MnAl [Pm-3m], +0.5% biaxial strain in the (110) plane / GGA-PBEsol / density of states within about 0.2 eV of the Fermi level 1.041 states/eV per atom / mean Fermi velocity 2.617 10⁵ m/s / spin polarisation near the Fermi level -81.73 % / largest spin moment on one atom 1.826 μB / energy relative to the unstrained cell 0.560 meV/atom / mean in-plane stress, positive in tension 1.442 GPa; vs measured: unstrained MnAl (τ, P4/mmm): ordered moment 1.94 μB (for Mn)
NiPdFe [Amm2, orthorhombic] / AM05 / density of states within about 0.2 eV of the Fermi level 0.820 states/eV per atom / spin polarisation near the Fermi level -68.57 % / largest spin moment on one atom 2.950 μB
RuNb5Ge2 [P-4m2, tetragonal] / GGA-PBEsol / density of states within about 0.2 eV of the Fermi level 0.458 states/eV per atom / shear modulus (Hill average) 104.8 GPa / Young's modulus (Hill average) 268.8 GPa / elastic constant C11 357.1 GPa / elastic constant C12 122.5 GPa / elastic constant C13 122.0 GPa
L10 IrNb, -0.8% (100) biaxial strain / LDA / density of states within about 0.2 eV of the Fermi level 0.804 states/eV per atom / mean Fermi velocity 6.216 10⁵ m/s
PtCo3Fe [P21/m, monoclinic], +1.5% biaxial strain in (001), no Poisson relaxation / r²SCAN / density of states within about 0.2 eV of the Fermi level 0.734 states/eV per atom / spin polarisation near the Fermi level -58.27 % / largest spin moment on one atom 3.028 μB
Ga2Ti [Cmmm, orthorhombic], ε_[010] = +1.2%, uniaxial / r²SCAN / density of states within about 0.2 eV of the Fermi level 0.398 states/eV per atom / energy relative to the unstrained cell 0.929 meV/atom / uniaxial stress, positive in tension 1.952 GPa
Rh2CrTe4 [C2/m, monoclinic] / PBEsol+SOC / density of states within about 0.2 eV of the Fermi level 0.670 states/eV per atom / largest spin moment on one atom 2.824 μB / largest orbital moment on one atom, in size 0.032 μB
HfAlGe [Cmcm] / vdW-DF-cx / density of states within about 0.2 eV of the Fermi level 0.427 states/eV per atom
Ti4O5 [I4/m, tetragonal], +2% biaxial strain in (100), no Poisson relaxation / GFN1-xTB (tight binding) / density of states within about 0.2 eV of the Fermi level 2.422 states/eV per atom / energy relative to the unstrained cell 7.919 meV/atom / mean in-plane stress, positive in tension 5.341 GPa
PdTe5 [C2/m, monoclinic], +2% biaxial strain in (001), no Poisson relaxation / PBEsol+SOC / density of states within about 0.2 eV of the Fermi level 0.184 states/eV per atom
HgPbSe2 [P4/mmm, tetragonal] / optB88-vdW / density of states within about 0.2 eV of the Fermi level 0.292 states/eV per atom
ZnPd3Y2Si4 [P-4m2, tetragonal], -2% (001) biaxial strain / OFR2 / density of states within about 0.2 eV of the Fermi level 0.302 states/eV per atom / mean in-plane stress, positive in tension -1.461 GPa
SnTe3 [P4/nmm, tetragonal], P4/nmm symmetry prior to optimization / HSE06 / density of states within about 0.2 eV of the Fermi level 0.379 states/eV per atom
InZn4Cu5 [P4/mmm, tetragonal], under uniaxial strain of +1.6% in the [110] direction, other dimensions fixed / HSE06 / density of states within about 0.2 eV of the Fermi level 0.197 states/eV per atom / energy relative to the unstrained cell 2.143 meV/atom / uniaxial stress, positive in tension 3.061 GPa
Pd2Ru3Ta3 [Pmmm, orthorhombic], -0.75% (100) biaxial strain / MS-PBEl / density of states within about 0.2 eV of the Fermi level 0.703 states/eV per atom
B2 InRh, under uniaxial strain of +1.5% in the [111] direction, other dimensions fixed / GGA-PBEsol / density of states within about 0.2 eV of the Fermi level 0.618 states/eV per atom / mean Fermi velocity 3.779 10⁵ m/s / energy relative to the unstrained cell 2.959 meV/atom / uniaxial stress, positive in tension 4.010 GPa
InNi2CoSb [P-6m2, hexagonal], ε_[1-100] = +1.5%, uniaxial / GGA-PBEsol / density of states within about 0.2 eV of the Fermi level 0.883 states/eV per atom / energy relative to the unstrained cell 1.357 meV/atom / uniaxial stress, positive in tension 1.920 GPa
Fe3Ge2 [R-3m, rhombohedral], moments aligned ↑↑↓ / GGA-PBEsol / density of states within about 0.2 eV of the Fermi level 1.333 states/eV per atom
Mg3Pd4Cd2 [P-3m1] / LDA / density of states within about 0.2 eV of the Fermi level 0.349 states/eV per atom
ZnAu2Ba2 [C2/m, monoclinic], +1.6% (001) biaxial strain / r²SCAN / density of states within about 0.2 eV of the Fermi level 0.671 states/eV per atom / energy relative to the unstrained cell 1.953 meV/atom / mean in-plane stress, positive in tension 0.685 GPa
SnRuLa3 [Pm-3m, cubic], at a pressure of 1 GPa / HSE06 / density of states within about 0.2 eV of the Fermi level 0.377 states/eV per atom
ZnRh3Ca2 [R-3m, rhombohedral], ε_[0001] = +1%, uniaxial / WC / density of states within about 0.2 eV of the Fermi level 0.934 states/eV per atom
Sc4C [Cmce, orthorhombic] / TM / density of states within about 0.2 eV of the Fermi level 1.548 states/eV per atom
CSi4 [I-4m2, tetragonal] / rev-vdW-DF2 / density of states within about 0.2 eV of the Fermi level 0.080 states/eV per atom